Relaxed structures from a DFT study of these cases:
- N on O's site with added H near the interface of amorphous SiO2 on amorphous InGaZnO4
- N on O's site near the interface of amorphous SiO2 on amorphous InGaZnO4

They can include metastable forms and reference structures, such as a clean host or a free molecule. Learned potentials proposed many of the starting structures, and made any amorphous part.

A periodic cell (Ga20HIn20NO149Si35Zn20, charge +4), relaxed in r2SCAN:
246
Lattice="11 0 0 0 11 0 0 0 26.3236" pbc="T T T"
O 6.916 4.565 0.021
Si 9.37 10.118 0.08
O 7.672 10.011 0.179
O 4.712 10.306 0.199
O 9.844 0.561 0.518
O 6.765 1.929 0.45
Zn 8.922 2.16 0.472
Zn 0.482 5.813 0.532
O 1.6 7.481 0.528
O 4.669 3.775 0.578
Ga 6.311 0.182 0.715
O 2.104 2.542 0.698
O 2.034 10.402 0.803
In 5.458 5.836 0.923
O 9.586 6.03 1.011
O 10.056 9.041 1.121
O 6.695 7.513 1.167
Ga 0.941 8.794 1.833
Zn 3.056 3.914 1.884
In 8.689 7.61 1.894
In 1.838 1.033 2.128
O 9.23 3.192 2.103
O 1.129 4.795 2.204
O 6.074 10.891 2.507
Zn 4.577 9.487 2.567
O 4.368 5.476 2.698
O 2.698 8.529 2.838
Ga 10.787 3.671 2.883
O 10.982 7.558 3.094
Zn 7.938 2.443 3.222
O 0.705 10.337 3.151
O 3.472 0.023 3.282
O 6.133 2.943 3.285
O 3.256 2.647 3.381
O 0.641 2.152 3.535
Zn 3.709 7.075 3.687
O 8.208 8.621 3.694
Ga 5.597 4.605 3.824
Zn 0.868 5.999 3.826
In 5.014 1.311 3.921
O 7.074 5.707 3.934
Zn 7.392 10.349 3.857
Ga 2.245 9.913 4.131
O 8.557 0.905 4.234
O 5.159 8.347 4.186
O 10.389 4.582 4.53
In 10.631 0.654 4.674
Zn 6.863 7.495 4.787
In 10.008 8.241 4.802
O 2.451 6.228 4.946
Ga 2.434 2.281 4.992
O 6.156 0.047 5.302
O 1.741 0.61 5.425
In 8.452 4.989 5.353
O 4.847 4.739 5.523
O 2.673 9.107 5.713
O 4.184 1.985 5.822
O 10.571 9.906 5.834
O 7.279 3.32 5.879
O 8.663 6.995 5.902
Zn 5.049 9.397 5.882
O 1.835 3.597 6.235
Ga 3.148 4.995 6.228
O 0.253 7.08 6.151
In 7.836 1.294 6.332
Zn 10.83 3.676 6.326
O 10.035 1.898 6.353
Ga 1.981 7.572 6.454
Ga 5.635 3.606 6.81
O 6.223 7.995 6.842
In 1.905 10.526 7.24
Ga 4.466 0.97 7.363
O 9.387 4.846 7.431
O 3.233 6.488 7.399
Ga 9.998 6.705 7.488
O 8.056 10.571 7.548
O 4.344 10.161 7.581
O 5.997 1.899 7.737
Zn 9.939 9.928 7.665
O 3.901 3.929 7.844
Zn 5.26 6.691 7.929
Ga 7.495 8.82 7.896
O 6.343 4.93 8.118
O 2.808 1.216 8.248
O 1.673 8.652 8.217
Zn 10.264 1.675 8.343
Ga 2.358 2.992 8.347
O 9.22 8.181 8.332
O 0.273 0.028 8.531
O 8.405 2.281 8.547
O 0.546 3.214 8.713
Ga 7.967 4.104 8.716
O 0.448 6.186 8.75
Ga 6.797 1.44 9.427
In 2.349 6.969 9.353
Ga 10.882 4.689 9.586
O 4.473 7.6 9.573
O 6.842 8.97 9.634
Zn 4.853 4.051 9.655
In 4.8 9.649 9.701
Zn 0.944 9.59 9.945
O 5.104 0.682 9.99
O 9.083 4.829 10.09
O 3.093 3.051 10.199
O 6.653 3.307 10.213
O 3.606 5.512 10.524
O 2.8 10.104 10.737
O 7.74 0.582 10.814
In 3.108 1.113 10.793
In 8.352 9.496 10.917
O 10.33 10.138 10.922
O 1.569 7.934 11.142
O 0.583 4.956 11.319
O 6.497 6.181 11.404
Ga 4.601 6.821 11.382
O 9.712 2.448 11.535
Zn 2.485 4.287 11.53
Ga 8.846 5.555 11.747
Ga 10.47 0.76 11.765
O 9.185 7.326 11.762
O 1.169 1.538 11.938
In 7.695 2.344 11.92
N 6.904 5.259 12.123
O 4.75 8.545 12.081
In 0.295 6.93 12.414
Zn 0.052 3.505 12.53
O 5.738 2.577 12.681
In 2.725 9.059 12.726
O 3.57 0.972 12.934
O 7.588 9.431 12.905
O 4.36 5.865 13.114
O 2.339 4.276 13.447
O 9.969 5.329 13.42
Si 5.001 1.383 13.549
O 9.912 10.986 13.457
O 2.058 7.01 13.648
Ga 5.755 9.14 13.578
O 5.945 0.102 13.712
Zn 8.583 7.948 13.652
O 10.509 8.336 13.813
O 1.358 10.244 13.882
Zn 7.924 0.079 14.018
In 1.705 1.404 13.997
O 8.226 2.032 14.025
In 5.399 4.228 13.979
Si 2.942 5.702 13.986
O 10.933 2.597 14.224
Si 10.812 9.852 14.241
O 6.588 7.695 14.45
O 4.046 9.243 14.519
O 4.717 2.354 14.86
Si 9.488 2.491 14.98
Si 9.723 5.372 15.089
O 6.572 5.104 15.268
O 8.669 6.611 15.312
H 3.846 2.219 15.402
O 9.091 3.967 15.507
O 3.535 5.497 15.492
Si 7.009 6.6 15.573
O 2.49 1.789 15.831
O 10.344 9.992 15.784
O 0.061 5.63 15.939
Si 4.062 9.588 16.131
O 9.709 1.508 16.226
O 5.337 10.569 16.297
O 7.86 10.76 16.381
O 2.738 10.338 16.668
Si 9.466 10.987 16.71
O 4.351 8.287 17.003
O 4.384 3.642 17.093
Si 3.559 5.022 17.078
O 6.667 7.05 17.065
Si 2.512 0.874 17.191
Si 6.49 0.137 17.262
O 6.269 1.734 17.412
O 2.022 4.852 17.527
Si 0.528 5.491 17.513
Si 5.303 7.344 17.909
O 1.141 0.992 18.005
O 4.4 6.01 18.038
O 3.762 1.352 18.108
Si 4.95 2.463 18.052
O 0.581 6.984 18.13
O 9.838 10.774 18.241
O 10.513 4.563 18.363
O 6.531 10.446 18.706
Si 10.893 0.76 19.019
O 10.054 2.115 19.239
O 5.812 8.003 19.293
O 5.357 3.061 19.48
O 2.603 8.078 19.487
Si 1.13 7.402 19.597
Si 10.32 3.635 19.697
Si 5.892 9.535 19.893
O 4.345 9.898 20.203
O 0.151 8.47 20.316
O 0.396 0.097 20.379
O 3.147 4.118 20.398
O 1.277 6.071 20.491
O 0.673 3.571 20.566
O 9.108 4.172 20.641
Si 4.709 3.878 20.714
Si 3.323 8.78 20.773
O 5.359 5.353 20.882
Si 1.766 4.639 21.042
Si 0.619 9.741 21.23
O 6.688 9.739 21.266
O 2.178 9.532 21.623
O 4.052 7.626 21.656
O 4.909 3.035 22.072
Si 5.039 6.413 22.067
Si 8.811 4.003 22.229
O 7.519 3.075 22.479
O 6.467 7.023 22.471
O 1.912 4.762 22.643
O 10.809 9.847 22.598
O 6.066 0.858 22.822
Si 6.739 10.388 22.778
O 10.166 3.459 22.931
O 8.909 8.07 22.851
Si 6.108 2.452 22.988
O 8.537 5.437 22.992
O 8.323 10.634 23.062
Si 7.87 6.908 23.221
O 4.372 5.572 23.309
Si 9.447 9.523 23.362
Si 2.921 5.06 23.862
O 6.069 9.445 23.891
O 5.82 2.881 24.534
Si 10.574 3.456 24.501
O 2.966 3.686 24.75
O 2.383 6.329 24.736
O 0.726 2.35 24.765
O 7.62 6.94 24.841
O 9.753 9.532 24.947
O 10.912 4.93 25.148
O 2.867 9.08 25.083
O 2.983 0.915 25.164
O 9.123 3.188 25.234
Si 2.226 2.371 25.392
In 8.738 5.285 25.628
In 6.241 8.454 25.631
Si 2.791 7.563 25.703
Si 3.138 10.463 25.915
Si 5.98 3.233 26.098
O 4.351 7.289 26.186

A periodic cell (Ga20HIn20NO149Si35Zn20), relaxed in r2SCAN:
246
Lattice="11 0 0 0 11 0 0 0 26.3236" pbc="T T T"
O 6.887 4.549 0.008
O 4.778 10.292 0.036
Si 9.341 10.075 0.104
O 7.647 9.97 0.154
O 9.786 0.547 0.445
O 6.735 1.889 0.411
O 1.55 7.478 0.524
Zn 8.849 2.135 0.629
O 4.653 3.755 0.588
Zn 0.468 5.777 0.594
Ga 6.298 0.15 0.725
O 2.173 2.503 0.728
O 2.13 10.441 0.806
In 5.419 5.801 0.961
O 9.564 6.017 1.006
O 6.666 7.467 1.16
O 10.01 9.024 1.17
In 8.657 7.56 1.927
Ga 0.912 8.703 1.922
Zn 2.994 3.88 1.984
In 1.898 1.001 2.196
O 9.029 3.235 2.188
O 1.064 4.729 2.197
O 6.058 10.765 2.478
O 4.287 5.402 2.685
Zn 4.618 9.365 2.705
O 2.698 8.447 2.835
Ga 10.68 3.612 2.858
O 5.988 2.834 3.148
O 10.939 7.471 3.103
O 0.732 10.243 3.126
O 0.434 2.009 3.307
O 3.514 10.915 3.318
O 3.129 2.523 3.43
Zn 7.85 2.495 3.494
O 8.165 8.546 3.68
Ga 5.541 4.497 3.786
Zn 3.646 6.984 3.757
O 7.001 5.62 3.889
Zn 0.788 5.899 3.915
Zn 7.401 10.28 3.86
In 5.031 1.196 3.997
O 8.554 0.815 4.222
O 5.127 8.203 4.248
Ga 2.242 9.843 4.153
O 10.348 4.533 4.483
In 10.64 0.597 4.643
In 9.948 8.166 4.826
O 2.401 6.136 4.948
Zn 6.819 7.395 4.863
Ga 2.548 2.21 5.165
O 6.147 10.867 5.261
O 1.754 0.549 5.369
O 4.746 4.571 5.443
In 8.383 4.944 5.37
O 7.291 3.134 5.541
O 2.637 8.997 5.703
O 8.557 6.961 5.849
O 10.59 9.835 5.775
O 4.254 1.894 5.894
Zn 5.021 9.299 5.96
O 0.181 6.986 6.133
O 1.85 3.562 6.245
In 7.938 1.22 6.34
O 10.124 1.843 6.297
Zn 10.865 3.644 6.303
Ga 3.143 4.968 6.296
Ga 1.893 7.513 6.518
Ga 5.618 3.482 6.714
O 6.182 7.915 6.933
O 9.457 4.752 7.237
In 1.965 10.476 7.236
O 3.038 6.389 7.447
O 8.15 10.466 7.449
Ga 4.482 0.953 7.633
O 6.129 1.787 7.554
O 6.59 4.896 7.594
Ga 10.017 6.581 7.552
Zn 10.024 9.814 7.65
O 4.227 10.129 7.553
O 3.989 3.89 7.906
Ga 7.507 8.784 7.864
O 2.723 1.262 8.147
O 1.57 8.608 8.184
Zn 10.367 1.659 8.346
Zn 5.623 6.572 8.334
O 9.212 8.097 8.281
O 8.484 2.196 8.399
Ga 2.393 3.013 8.486
Ga 7.95 4.005 8.539
O 0.307 10.982 8.465
O 0.56 3.236 8.766
O 0.377 6.104 8.808
Ga 6.814 1.414 9.327
In 2.27 6.951 9.403
O 4.338 7.612 9.505
O 5.013 0.705 9.643
O 6.823 9.036 9.576
Ga 10.753 4.63 9.705
In 4.752 9.603 9.696
O 6.602 3.252 9.831
O 8.924 4.963 9.79
Zn 4.826 4.097 9.862
Zn 0.944 9.661 9.994
O 3.119 3.035 10.274
O 6.213 6.003 10.4
O 3.403 5.563 10.634
O 7.646 0.617 10.77
O 2.882 10.134 10.77
In 8.383 9.548 10.853
O 10.317 10.31 10.853
In 3.24 1.141 11.065
O 1.396 8.009 11.097
Ga 7.913 5.805 11.16
O 9.766 2.486 11.284
Ga 4.752 6.727 11.296
O 0.385 4.944 11.419
Zn 2.225 4.253 11.521
O 8.921 7.335 11.55
In 7.703 2.578 11.672
Ga 10.593 0.921 11.766
O 1.306 1.569 11.944
O 4.778 8.478 12.064
O 5.635 2.416 12.219
In 0.175 6.907 12.37
N 7.895 4.537 12.538
Zn 9.981 4.02 12.62
In 2.718 8.934 12.709
O 7.556 9.478 12.809
O 4.643 5.733 13.098
O 3.577 1.166 13.185
O 9.961 0.097 13.377
O 2.501 4.195 13.445
O 2.244 6.873 13.394
Zn 8.504 7.858 13.434
Si 5.119 1.581 13.541
Ga 5.775 9.217 13.513
Zn 7.926 0.213 13.64
O 10.352 8.413 13.636
O 5.925 0.161 13.674
In 6.143 4.242 13.653
O 10.19 5.686 13.771
O 1.378 10.096 13.766
In 1.8 2.167 13.933
Si 3.174 5.626 13.884
O 8.183 2.062 14.044
O 10.76 2.812 14.035
Si 10.825 9.893 14.099
O 6.74 7.693 14.407
O 4.14 9.221 14.54
O 5.264 2.676 14.708
Si 9.443 2.558 14.952
Si 9.768 5.465 15.301
O 6.391 5.312 15.539
O 3.447 5.659 15.496
O 9.061 4.029 15.568
O 8.675 6.617 15.729
Si 7.067 6.809 15.718
O 10.341 10.014 15.663
O 2.11 2.193 15.914
Si 4.066 9.795 16.069
O 9.787 1.555 16.179
O 0.096 5.604 16.19
H 6.001 4.774 16.26
O 5.412 10.658 16.305
O 2.774 10.685 16.418
Si 9.542 0.021 16.633
O 7.929 10.786 16.556
Si 3.584 5.148 17.023
Si 2.475 1.16 17.062
O 4.647 3.914 17.062
O 6.524 7.437 17.076
O 4.139 8.602 17.155
Si 6.542 0.231 17.282
O 6.37 1.841 17.416
O 2.134 4.816 17.654
Si 0.634 5.447 17.683
O 3.791 1.596 17.932
Si 5.036 2.606 17.946
Si 5.141 7.607 17.92
O 4.338 6.215 17.989
O 10.023 10.765 18.148
O 1.299 1.063 18.166
O 0.691 6.951 18.289
O 10.619 4.535 18.554
O 6.42 10.606 18.776
Si 10.986 0.733 19.017
O 10.091 2.05 19.324
O 5.393 3.131 19.439
O 5.679 8.145 19.353
Si 1.211 7.37 19.747
O 2.652 8.11 19.667
Si 10.355 3.555 19.813
Si 5.841 9.665 19.947
O 0.404 0.025 20.398
O 3.129 3.977 20.435
O 4.325 10.016 20.423
O 0.193 8.389 20.484
O 1.377 6.017 20.605
O 0.667 3.501 20.742
Si 4.709 3.86 20.695
O 9.116 4.097 20.726
O 5.235 5.384 20.885
Si 3.346 8.841 20.946
Si 1.799 4.557 21.124
Si 0.622 9.726 21.315
O 6.734 9.791 21.276
O 4.081 7.684 21.822
O 2.166 9.552 21.785
O 4.971 3.014 22.042
Si 5.035 6.414 22.118
Si 8.83 3.952 22.314
O 6.516 6.943 22.428
O 7.541 3.022 22.562
O 1.972 4.703 22.712
O 10.775 9.877 22.656
Si 6.733 10.359 22.816
O 6.052 0.826 22.902
O 8.917 8.041 22.861
Si 6.106 2.425 23.026
O 10.165 3.399 23.029
O 8.564 5.401 23.051
Si 7.88 6.878 23.25
O 8.305 10.605 23.159
O 4.414 5.561 23.376
Si 9.433 9.488 23.42
O 6.061 9.336 23.844
Si 2.957 5.052 23.929
O 5.773 2.89 24.54
Si 10.585 3.42 24.6
O 2.382 6.338 24.741
O 0.761 2.337 24.822
O 2.998 3.686 24.807
O 7.598 6.923 24.854
O 9.753 9.434 24.992
O 3.017 0.917 25.117
O 2.846 9.075 25.08
O 10.921 4.914 25.182
Si 2.268 2.357 25.438
O 9.152 3.151 25.353
In 8.717 5.25 25.657
Si 2.762 7.571 25.728
In 6.189 8.448 25.661
Si 3.173 10.47 25.892
Si 5.955 3.212 26.116
O 4.313 7.278 26.218

A periodic cell (Ga20HIn20NO149Si35Zn20), relaxed in r2SCAN:
246
Lattice="11 0 0 0 11 0 0 0 26.3236" pbc="T T T"
O 4.784 10.299 0.047
Si 9.356 10.093 0.099
O 7.662 9.98 0.155
O 6.747 1.896 0.42
O 9.798 0.557 0.477
O 1.564 7.479 0.527
Zn 8.856 2.145 0.636
O 4.666 3.752 0.596
Zn 0.474 5.781 0.595
Ga 6.309 0.155 0.731
O 2.175 2.504 0.736
O 2.134 10.439 0.813
In 5.428 5.803 0.954
O 9.57 6.015 1.011
O 10.029 9.024 1.146
O 6.676 7.469 1.153
In 8.668 7.572 1.912
Ga 0.924 8.713 1.915
Zn 3.001 3.884 1.986
In 1.899 1.002 2.202
O 9.038 3.241 2.2
O 1.071 4.731 2.199
O 6.061 10.769 2.485
O 4.296 5.408 2.68
Zn 4.62 9.373 2.712
O 2.708 8.454 2.84
Ga 10.69 3.615 2.867
O 10.947 7.48 3.095
O 0.736 10.248 3.131
O 5.994 2.832 3.156
O 0.448 2.016 3.327
O 3.514 10.923 3.332
O 3.138 2.532 3.438
Zn 7.854 2.494 3.494
O 8.171 8.555 3.667
Ga 5.546 4.498 3.783
Zn 3.655 6.988 3.756
O 7.005 5.62 3.885
Zn 0.79 5.908 3.913
Zn 7.404 10.284 3.865
In 5.034 1.199 4.01
O 8.555 0.821 4.228
Ga 2.242 9.845 4.16
O 5.133 8.209 4.256
O 10.361 4.532 4.492
In 10.639 0.604 4.655
In 9.949 8.173 4.815
O 2.408 6.134 4.939
Zn 6.827 7.399 4.857
Ga 2.547 2.211 5.164
O 6.155 10.873 5.273
O 1.751 0.554 5.388
O 4.752 4.568 5.439
In 8.392 4.944 5.359
O 7.287 3.142 5.556
O 2.641 8.999 5.709
O 8.559 6.963 5.835
O 10.586 9.837 5.773
O 4.245 1.885 5.91
Zn 5.028 9.3 5.974
O 0.18 6.988 6.118
In 7.929 1.227 6.349
O 10.109 1.848 6.308
O 1.86 3.557 6.267
Zn 10.864 3.645 6.324
Ga 3.153 4.979 6.288
Ga 1.886 7.518 6.518
Ga 5.625 3.494 6.723
O 6.197 7.928 6.946
O 9.449 4.76 7.234
In 1.98 10.479 7.25
O 3.03 6.393 7.441
Ga 10.017 6.586 7.54
O 8.162 10.485 7.465
Ga 4.488 0.957 7.646
O 6.127 1.8 7.576
O 6.585 4.905 7.616
Zn 10.033 9.817 7.649
O 4.23 10.135 7.567
O 3.994 3.898 7.894
Ga 7.515 8.805 7.876
O 2.732 1.259 8.206
O 1.561 8.608 8.181
O 9.216 8.1 8.273
Zn 10.351 1.657 8.354
O 8.474 2.212 8.429
Ga 2.379 3.035 8.438
Zn 5.662 6.591 8.365
O 0.312 10.992 8.463
Ga 7.946 4.023 8.556
O 0.545 3.243 8.729
O 0.387 6.11 8.785
Ga 6.812 1.431 9.359
In 2.284 6.951 9.4
O 4.348 7.616 9.502
O 6.832 9.065 9.586
O 5.016 0.709 9.671
Ga 10.761 4.638 9.685
In 4.759 9.602 9.727
Zn 4.803 4.112 9.845
O 8.934 4.992 9.784
O 6.579 3.27 9.863
Zn 0.917 9.632 9.978
O 3.088 3.056 10.244
O 6.261 6.064 10.416
O 3.439 5.56 10.614
O 2.852 10.106 10.737
O 7.626 0.655 10.83
O 10.291 10.302 10.822
In 3.117 1.123 10.92
In 8.364 9.549 10.896
O 1.392 8.001 11.09
Ga 7.952 5.843 11.176
O 9.779 2.499 11.261
Ga 4.771 6.729 11.31
O 0.413 4.951 11.383
Zn 2.249 4.273 11.521
O 8.94 7.372 11.603
Ga 10.551 0.907 11.732
In 7.731 2.64 11.681
O 1.264 1.544 11.901
O 4.771 8.502 12.049
O 5.737 2.596 12.421
In 0.161 6.917 12.355
N 7.983 4.573 12.543
Zn 10.043 4.015 12.61
In 2.704 8.93 12.714
O 7.555 9.504 12.842
O 3.575 1.215 13.03
O 4.649 5.724 13.07
O 9.943 0.104 13.356
O 2.52 4.163 13.439
O 2.262 6.86 13.374
Si 5.08 1.561 13.482
Zn 8.508 7.891 13.528
Ga 5.76 9.2 13.532
Zn 7.911 0.242 13.643
O 10.384 8.432 13.646
O 5.89 0.177 13.662
In 6.261 4.371 13.748
O 10.346 5.63 13.764
O 1.379 10.159 13.752
In 1.77 2.107 13.885
Si 3.186 5.609 13.871
O 10.765 2.767 14.048
O 8.155 2.087 14.078
Si 10.827 9.922 14.094
O 6.669 7.753 14.411
O 4.095 9.224 14.528
O 5.141 2.61 14.763
Si 9.434 2.574 14.968
Si 9.785 5.496 15.257
H 4.474 2.727 15.461
O 9.09 4.06 15.549
O 6.341 5.306 15.536
O 3.449 5.611 15.478
O 8.66 6.667 15.493
Si 7.01 6.736 15.65
O 10.344 10.057 15.656
O 2.394 2.022 15.81
Si 4.055 9.687 16.096
O 9.76 1.577 16.203
O 0.049 5.682 16.223
O 5.375 10.603 16.309
O 2.743 10.515 16.537
O 7.904 10.794 16.518
Si 9.515 0.035 16.631
O 4.426 3.7 17.044
Si 3.616 5.103 17.005
Si 2.506 1.042 17.069
O 6.638 7.417 17.065
O 4.203 8.451 17.117
Si 6.515 0.18 17.278
O 6.298 1.783 17.433
O 2.133 4.907 17.645
Si 0.622 5.489 17.695
Si 5.249 7.497 17.894
O 1.212 1.111 18.031
O 3.77 1.434 18.039
Si 4.966 2.522 18.012
O 4.476 6.083 17.972
O 9.976 10.771 18.152
O 0.628 6.978 18.334
O 10.642 4.526 18.555
O 6.446 10.532 18.761
Si 10.972 0.745 18.981
O 10.085 2.052 19.338
O 5.714 8.071 19.347
O 5.356 3.125 19.456
O 2.633 8.066 19.688
Si 10.365 3.558 19.817
Si 1.17 7.374 19.784
Si 5.858 9.594 19.931
O 0.484 0.038 20.332
O 3.127 4.056 20.439
O 4.339 9.96 20.384
O 0.177 8.422 20.512
Si 4.7 3.884 20.71
O 9.126 4.106 20.729
O 1.298 6.027 20.657
O 0.677 3.489 20.75
O 5.284 5.382 20.91
Si 3.348 8.815 20.942
Si 1.78 4.574 21.143
Si 0.644 9.766 21.302
O 6.732 9.754 21.272
O 4.085 7.67 21.833
O 2.183 9.56 21.779
O 4.941 3.025 22.054
Si 5.057 6.415 22.136
Si 8.828 3.968 22.313
O 6.528 6.967 22.46
O 7.522 3.06 22.562
O 10.775 9.963 22.626
O 1.974 4.694 22.731
O 6.051 0.834 22.846
Si 6.729 10.362 22.796
O 8.945 8.072 22.858
Si 6.095 2.429 23.014
O 10.155 3.4 23.034
O 8.584 5.424 23.048
O 8.297 10.626 23.138
Si 7.911 6.905 23.252
O 4.426 5.558 23.388
Si 9.448 9.533 23.399
Si 2.966 5.052 23.937
O 6.058 9.366 23.852
O 5.767 2.855 24.543
Si 10.588 3.424 24.601
O 2.39 6.342 24.744
O 0.767 2.344 24.823
O 3.006 3.69 24.824
O 7.641 6.954 24.859
O 9.775 9.493 24.972
O 3.019 0.92 25.126
O 2.854 9.079 25.085
O 10.927 4.92 25.181
Si 2.272 2.36 25.445
O 9.16 3.157 25.361
In 8.727 5.258 25.654
Si 2.773 7.574 25.729
In 6.203 8.457 25.655
Si 3.18 10.473 25.9
Si 5.96 3.208 26.11
O 4.325 7.282 26.214
O 6.884 4.557 26.296

A periodic cell (Ga20HIn20NO149Si35Zn20), relaxed in r2SCAN:
246
Lattice="11 0 0 0 11 0 0 0 26.3236" pbc="T T T"
O 4.751 10.285 0.038
Si 9.319 10.073 0.117
O 7.627 9.972 0.172
O 9.773 0.545 0.443
O 6.716 1.89 0.374
O 1.543 7.476 0.507
Zn 8.834 2.136 0.593
O 4.645 3.763 0.551
Zn 0.468 5.776 0.565
Ga 6.271 0.157 0.703
O 2.164 2.501 0.701
O 2.101 10.434 0.785
In 5.411 5.797 0.945
O 9.567 6.011 0.995
O 6.664 7.457 1.147
O 9.993 9.027 1.184
In 8.649 7.545 1.917
Ga 0.897 8.705 1.899
Zn 2.986 3.876 1.956
O 9.013 3.248 2.149
In 1.877 1.003 2.168
O 1.057 4.731 2.175
O 6.033 10.78 2.46
O 4.269 5.406 2.666
Zn 4.592 9.37 2.67
Ga 10.662 3.623 2.825
O 2.683 8.449 2.815
O 5.964 2.849 3.124
O 10.932 7.471 3.094
O 0.71 10.243 3.108
O 0.41 2.017 3.272
O 3.494 10.916 3.297
O 3.105 2.52 3.399
Zn 7.829 2.517 3.452
Zn 3.628 6.988 3.743
O 8.149 8.545 3.664
Ga 5.521 4.508 3.774
Zn 7.391 10.284 3.814
O 6.978 5.638 3.871
Zn 0.79 5.899 3.884
In 5.012 1.201 3.965
Ga 2.222 9.848 4.13
O 8.534 0.831 4.173
O 5.105 8.218 4.229
O 10.328 4.547 4.452
In 10.617 0.604 4.603
Zn 6.802 7.41 4.844
In 9.939 8.171 4.807
O 2.384 6.147 4.942
Ga 2.517 2.208 5.136
O 6.154 10.878 5.233
O 1.718 0.546 5.337
In 8.371 4.963 5.341
O 4.719 4.582 5.43
O 7.283 3.161 5.505
O 2.58 8.998 5.683
O 4.225 1.893 5.848
O 8.545 6.973 5.842
O 10.504 9.863 5.762
Zn 5.013 9.314 5.928
O 0.16 7.007 6.138
O 1.81 3.568 6.195
In 7.913 1.222 6.278
O 10.098 1.852 6.262
Zn 10.837 3.656 6.265
Ga 3.108 4.958 6.29
Ga 1.877 7.513 6.515
Ga 5.6 3.497 6.686
O 6.168 7.927 6.912
O 9.435 4.77 7.228
In 1.931 10.477 7.212
O 6.11 1.802 7.472
O 2.995 6.374 7.451
Ga 9.988 6.605 7.54
O 4.198 10.122 7.506
O 8.093 10.522 7.503
Ga 4.457 0.951 7.586
O 6.563 4.914 7.575
Zn 9.982 9.842 7.64
O 3.947 3.876 7.886
Ga 7.474 8.809 7.853
O 2.69 1.264 8.065
O 1.57 8.623 8.194
Zn 10.35 1.667 8.297
Zn 5.619 6.586 8.326
O 9.181 8.125 8.273
O 8.47 2.216 8.363
Ga 2.365 2.982 8.508
Ga 7.936 4.019 8.498
O 0.277 10.985 8.463
O 0.534 3.237 8.776
O 0.328 6.135 8.825
Ga 6.813 1.388 9.216
In 2.245 6.958 9.406
O 5.014 0.697 9.532
O 4.326 7.614 9.493
O 6.802 9.018 9.571
Ga 10.739 4.646 9.705
In 4.725 9.614 9.672
O 6.545 3.242 9.76
Zn 4.774 4.108 9.818
O 8.899 4.894 9.815
Zn 0.964 9.704 10.013
O 3.095 3.012 10.275
O 6.216 6.001 10.41
O 3.381 5.554 10.622
O 7.622 0.632 10.688
In 8.387 9.604 10.785
O 2.92 10.207 10.832
O 10.338 10.335 10.907
O 1.394 8.033 11.103
In 3.397 1.194 11.205
Ga 7.907 5.763 11.179
Ga 4.738 6.728 11.276
O 0.358 4.906 11.431
O 9.652 2.421 11.468
Zn 2.201 4.225 11.534
In 7.531 2.587 11.575
O 8.963 7.248 11.58
Ga 10.63 0.928 11.848
O 1.346 1.599 12.031
O 5.427 2.128 12.014
O 4.773 8.47 12.058
In 0.151 6.887 12.363
N 7.826 4.448 12.545
Zn 9.928 3.969 12.68
In 2.718 8.934 12.731
O 7.573 9.463 12.706
O 4.605 5.763 13.075
O 3.597 1.157 13.434
O 2.202 6.865 13.384
Zn 8.52 7.876 13.42
O 9.953 0.098 13.46
Si 5.178 1.518 13.509
O 2.509 4.18 13.463
Ga 5.799 9.175 13.505
O 6.016 0.122 13.702
Zn 7.994 0.122 13.661
O 10.366 8.409 13.666
O 10.172 5.63 13.78
O 1.374 10.106 13.784
In 6.197 4.547 13.854
Si 3.147 5.637 13.886
In 1.802 2.166 14.033
O 10.732 2.764 14.138
Si 10.838 9.877 14.158
O 6.808 7.794 14.421
O 8.183 1.976 14.451
O 4.153 9.208 14.529
O 5.733 2.625 14.551
H 7.245 2.27 14.732
Si 9.552 2.588 15.213
Si 9.799 5.522 15.341
O 3.454 5.682 15.475
O 6.384 5.444 15.637
O 9.126 4.071 15.71
O 8.733 6.694 15.719
Si 7.097 6.852 15.742
O 10.38 10.013 15.728
O 2.075 2.143 16.019
Si 4.092 9.743 16.078
O 0.163 5.663 16.175
O 5.45 10.598 16.308
O 9.914 1.548 16.382
O 2.8 10.633 16.43
O 7.976 10.806 16.588
Si 9.588 10.989 16.737
O 4.498 3.764 16.964
Si 3.677 5.144 16.988
Si 2.497 1.082 17.128
O 6.637 7.617 17.079
O 4.16 8.535 17.148
Si 6.557 0.202 17.296
O 6.363 1.812 17.383
O 2.207 4.952 17.669
Si 0.689 5.503 17.678
Si 5.02 2.579 17.913
O 4.53 6.146 17.942
Si 5.236 7.591 17.899
O 3.831 1.489 17.981
O 1.344 0.938 18.251
O 0.641 6.997 18.315
O 10.038 10.699 18.252
O 10.692 4.526 18.51
O 6.446 10.594 18.791
Si 0.005 0.702 19.09
O 10.131 2.05 19.31
O 5.397 3.169 19.377
O 5.694 8.128 19.368
O 2.644 8.117 19.67
Si 10.401 3.563 19.777
Si 1.193 7.396 19.765
Si 5.861 9.645 19.955
O 3.154 4.033 20.416
O 4.347 10.005 20.427
O 0.378 0.06 20.514
O 0.198 8.42 20.525
O 1.355 6.034 20.61
O 0.703 3.501 20.72
Si 4.735 3.878 20.653
O 9.156 4.114 20.682
O 5.29 5.386 20.882
Si 3.359 8.836 20.942
Si 1.814 4.577 21.107
O 6.755 9.781 21.284
Si 0.645 9.735 21.379
O 4.079 7.666 21.815
O 2.2 9.56 21.801
O 4.989 3.002 21.987
Si 5.05 6.41 22.109
Si 8.848 3.966 22.265
O 6.515 6.97 22.441
O 7.557 3.037 22.508
O 1.977 4.708 22.698
O 10.832 9.845 22.746
Si 6.763 10.369 22.812
O 6.086 0.838 22.887
O 8.928 8.045 22.853
Si 6.126 2.438 22.982
O 10.173 3.408 22.997
O 8.571 5.409 23.01
O 8.34 10.61 23.145
Si 7.891 6.88 23.235
O 4.425 5.55 23.364
Si 9.446 9.479 23.437
Si 2.967 5.043 23.911
O 6.086 9.366 23.858
O 5.79 2.918 24.495
Si 10.58 3.419 24.569
O 2.391 6.319 24.741
O 0.752 2.333 24.797
O 3 3.668 24.778
O 7.614 6.916 24.841
O 9.714 9.405 25.017
O 3.003 0.905 25.099
O 2.836 9.066 25.063
O 10.915 4.91 25.163
O 9.145 3.147 25.317
Si 2.26 2.349 25.41
In 8.718 5.244 25.644
In 6.199 8.439 25.649
Si 2.76 7.564 25.715
Si 3.153 10.461 25.877
Si 5.949 3.22 26.077
O 4.312 7.283 26.21
O 6.887 4.549 26.32
